orthorhombic NaAgTe in Cmme, No. 67 | MACE-MPA-0 (machine-learned potential) (remark: doubtful: it relaxed to a cell whose proportions differ from the given one's by over 8%) | ΔH$_{f}$ -0.48 eV per atom
trigonal SnGe$_{4}$Si in P3m1, No. 156 | PET-OMAD-S (machine-learned potential) | C44 27.23 GPa | Hill-averaged Poisson ratio 0.278 | empirically predicted hardness H$_{V}$ 4.832 GPa | longitudinal acoustic velocity (polycrystalline average) 4.548 km/s | transverse sound velocity v$_{t}$ of the polycrystalline aggregate 2.524 km/s | θ$_{D}$ from elastic constants 289.8 K
orthorhombic CsH$_{2}$P in Amm2, No. 38 | DFT-LDA | computed band gap 1.74 eV
rhombohedral BaPtZnIn in R3m, No. 160 | r²SCAN | lowest zone-center optical phonon frequency (negative if imaginary) 60.23 cm⁻¹
AgBPbO4 in I-4 | MACE-MPA-0 (machine-learned potential) | Hill-averaged shear modulus G$_{H}$ 13.91 GPa | E$_{VRH}$ 39.14 GPa | C11 116.6 GPa | C12 83.86 GPa | C13 65.69 GPa | C33 60.43 GPa
YGaN2 in I-42d | GGA-PBEsol | computed minimum direct band gap 2.482 eV
monoclinic Na$_{2}$PbGeSe$_{4}$ in Cm, No. 8, +0.75% biaxial strain in the (010) plane | HSE | computed minimum direct band gap 2.327 eV
trigonal SrMg$_{2}$P$_{2}$O$_{8}$ in P$\bar{3}$, No. 147 | HSE06+BSE | E$_{b}$^exc of the direct-exciton ground state 1.174 eV | E$_{opt}$ (first bright exciton) 5.513 eV | n$_{BSE}$(589 nm) 1.627
monoclinic Ga$_{4}$Al$_{4}$P$_{3}$As$_{5}$ in Cm, No. 8 | r²SCAN | lowest zone-center optical phonon frequency (negative if imaginary) 64.16 cm⁻¹
tetragonal ScPt$_{2}$Ga in P4/mmm, No. 123 | GGA-PBEsol | N(E) within ~0.2 eV of E$_{F}$ 0.356 states/eV per atom | mean Fermi speed 6.647 10⁵ m/s | Hill-averaged shear modulus G$_{H}$ 50.89 GPa | E$_{VRH}$ 138.8 GPa | C11 210.7 GPa | C12 167.6 GPa
monoclinic VAu in P2/m, No. 10 | HSE | cell volume per atom 15.0 Å³/atom
orthorhombic chlorine azide in Cmc2$_{1}$, No. 36, at 2 GPa | rVV10 | cell volume per atom 14.8 Å³/atom
monoclinic Sn$_{6}$S$_{3}$TeSe$_{2}$ in Cm, No. 8 | HSE | cell volume per atom 28.0 Å³/atom
tetragonal La$_{2}$AsS in P4/mmm, No. 123 | PET-OMAD-S (machine-learned potential) | Hill-averaged shear modulus G$_{H}$ 23.36 GPa | E$_{VRH}$ 63.30 GPa | C11 103.2 GPa | C12 87.36 GPa | C13 24.72 GPa | C33 173.2 GPa
cubic NbNi$_{2}$In in Fm$\bar{3}$m, No. 225 | r²SCAN | lattice parameter a 6.139 Å | mass density 9.333 g/cm3 | nearest-neighbor distance averaged over all atoms 2.658 Å
monoclinic SnGe$_{5}$S$_{2}$Te$_{4}$ in Cm, No. 8, -1% uniaxial strain along [100] | PET-MAD-S 1.6 (machine-learned potential) (remark: without LO-TO splitting) | highest-frequency Γ mode without LO–TO splitting 219 cm⁻¹